formula, system, functional, remark, result
the reaction N2H4* → NH2NH* + H* on Ir(211) precovered with 1.6 acac per nm², "1.82 nm² cell, acac: acetylacetonate", r2SCAN+rVV10//rev-vdW-DF2, "the same calculation in rev-vdW-DF2 missed its lab check on clean surfaces' barriers; the layer rearranges into a higher form than its reference, and a lower one may exist; the layer has a lower arrangement that the search missed; the layer rearranges into a lower form than its reference; the search may have missed a lower arrangement of the layer", activation barrier from the adsorbed reactant 0.76 eV; reverse activation barrier from the separately adsorbed products 1.12 eV
AlN (aluminum nitride), "interstitial N (N(i)), net magnetization 2 μB (q = +1), 1 μB (q = 0)", HISS, "such barriers missed their lab check, and real ones can be far lower", classical capture barrier from the configuration-coordinate curves (hole capture at charge 0) 0.34 eV; Marcus capture barrier (hole capture at charge 0) 0.31 eV